Computed values

O vacancy near the interface of La-doped HfO2/SiO2 on Si(001), 0.2 Å into the amorphous HfO2 from interface 2, the first interface of SiO2 with HfO2, total charge 0, reaction: the O vacancy + H2 → 2 H on its cations; hybrid DFT (HSE06) (remark: one path at one site in one model; the bonds that change differ from those named; not checked against measurements); Ea (forward): 0.29 eV; reverse activation energy: 0.66 eV; ΔE = E_final − E_initial: -0.37 eV
an O vacancy near the interface of amorphous HfO2 on amorphous In3GaZn2O8, 0.1 Å into the amorphous HfO2 from interface 1, total charge +2, reaction: H in the O vacancy + H on a nearby anion → the vacancy + H2; HISS (remark: one path at one site in one model; not checked against measurements); Ea (forward): 0.61 eV
regular Si-O bond near the interface of monoclinic HfO2(001) on amorphous SiO2, 0.6 Å into the amorphous SiO2 from interface 1, total charge 0, reaction: Si-O + H2 → Si-H + H-O; r²SCAN+rVV10 (remark: one path at one site in one model; the bonds that change differ from those named; may include a change elsewhere in the stack; more than one step, with one saddle converged; not checked against measurements); Ea (forward): 2.29 eV; reverse activation energy: 1.28 eV
normal Si–Si bond close to the interface between a nitrided SiO₂ film and a (001)-oriented Si substrate, 1.2 Å into the Si from interface 1, total charge 0, reaction: Si-Si + NH3 → Si-NH2 + H-Si; DFT (r2SCAN) (remark: one path at one site in one model; not checked against measurements); Ea (forward): 2.09 eV; reverse activation energy: 1.41 eV; ΔE = E_final − E_initial: 0.67 eV
Si dangling-bond centre with three Si neighbours near the interface of SiO₂ and Si₀.₇₅Ge₀.₂₅(001) strained to Si, 0.8 Å into the Si0.75Ge0.25 from interface 2, total charge 0, reaction: Si-H → H in one of that atom's back bonds; RPBE (remark: one path at one site in one model; the same calculation in HSE06 missed its lab check); Ea (forward): 1.63 eV; reverse activation energy: 0.23 eV; ΔE = E_final − E_initial: 1.40 eV
regular Ga–O bond near the interface between amorphous InGa₃Zn₂O₈ and amorphous Al₂O₃ on top of it, 1.3 Å into the amorphous Al2O3 from interface 1, total charge 0, reaction: among the atoms of Ga-O + H2, a step that breaks H-H and forms O-H and Al-H; RPBE (remark: one path at one site in one model; a more direct path may be much lower; a higher saddle may be missing; not checked against measurements); Ea (forward): 1.41 eV; reverse activation energy: 0.59 eV
an O vacancy near the interface of amorphous Al2O3 on amorphous InGaZn4O7, 6.4 Å into the amorphous InGaZn4O7 from interface 1, total charge +2, reaction: H in the O vacancy + H on a nearby anion → the vacancy + H2; HISS (remark: one path at one site in one model; not checked against measurements); Ea (forward): 1.31 eV
a Si dangling bond (backed by three Si) near the interface of Al2O3 on Si(001), 0.5 Å into the Si from interface 2, the lower (001) face of Si against Al2O3, total charge 0, reaction: Si• + H2O → Si-OH + H; r²SCAN+rVV10 (remark: one path at one site in one model; the released atom ends up bonded, not free; the start was held apart, and is no minimum; the path dips below its start; not checked against measurements); Ea (forward): 0.82 eV
Si2=N• dangling bond near the Si₂N₂O/Si(001) interface, 4.6 Å into the amorphous Si2N2O from interface 1, total charge 0, reaction: N-H → bare N + H on a nearby anion; HISS (remark: one path at one site in one model; not checked against measurements); Ea (forward): 3.02 eV; reverse activation energy: 0.97 eV; ΔE = E_final − E_initial: 2.06 eV
three-Ga-backed N dangling-bond trap near the Al₂O₃-on-GaN(0001) interface, 1.1 Å into the GaN from interface 2, the N face, (000-1), of GaN against Al2O3, total charge 0, reaction: N-H + H′2 → N-H′ + HH′; HISS (remark: one path at one site in one model; not checked against measurements); Ea (forward): 2.08 eV; reverse activation energy: 2.08 eV; ΔE = E_final − E_initial: 0.00 eV
Si dangling bond back-bonded to three C atoms near the SiO₂/4H-SiC(11-20) interface, 0.8 Å into the 4H-SiC from interface 2, total charge 0, reaction: Si• + H2 → Si-H + H; RPBE (remark: one path at one site in one model; the H2 is bound to the site; the same calculation in HSE06 missed its lab check); Ea (forward): 0.12 eV; reverse activation energy: 0.03 eV; ΔE = E_final − E_initial: 0.10 eV
Ga DB (As_2O back-bonded) near Al₂O₃/In₀.₅Ga₀.₅As(001) with cation termination, 0.5 Å into the In0.5Ga0.5As from interface 2, the lower cation-terminated (001) face of In0.5Ga0.5As against Al2O3, total charge 0, reaction: Ga• + HCl → Ga-Cl + H; hybrid DFT (HSE06) (remark: one path at one site in one model; the dangling bond's spin starts on another atom; the released atom ends up bonded, not free; not checked against measurements); Ea (forward): 0.13 eV
SiO₂/Si₀.₅Ge₀.₅(001) strained to Si, Si dangling bond (backed by two Si and one Ge, a centre of the Pb family) near the interface, 0.9 Å into the Si0.5Ge0.5 from interface 1, total charge +1, reaction: Si-H + H in a bond of the channel → bare Si + H2; HISS (remark: one path at one site in one model; the same calculation in HSE06 missed its lab check); Ea (forward): 1.59 eV; reverse activation energy: 0.85 eV; ΔE = E_final − E_initial: 0.74 eV
•Ge≡O3 defect near the GeO₂/Ge(001) interface, 3.7 Å into the amorphous GeO2 from interface 2, total charge 0, reaction: Ge• + HCl → Ge-Cl + H; LC-ωPBE (remark: one path at one site in one model; the released atom ends up bonded, not free; an end point may not be fully relaxed; more than one step, with one saddle converged; the path dips below its start; not checked against measurements); Ea (forward): 1.49 eV
near-interface regular oxygen atom, a-Al₂O₃ on a-In₃GaZn₂O₈, 1.4 Å into the amorphous In3GaZn2O8 from interface 2, total charge +1, reaction: O-H → H on another O, sought towards the channel's middle; DFT (r2SCAN) (remark: one path at one site in one model; not checked against measurements); Ea (forward): 0.29 eV; reverse activation energy: 0.85 eV; ΔE = E_final − E_initial: -0.56 eV
Ga dangling bond back-bonded to three N atoms near the interface of SiO₂ on the polar faces of GaN, 0.7 Å into the GaN from interface 1, the Ga face, (0001), of GaN against SiO2, total charge 0, reaction: Ga-H + H′2 → Ga-H′ + HH′; HISS (remark: one path at one site in one model; an end point may not be fully relaxed; more than one step, with one saddle converged; not checked against measurements); Ea (forward): 0.74 eV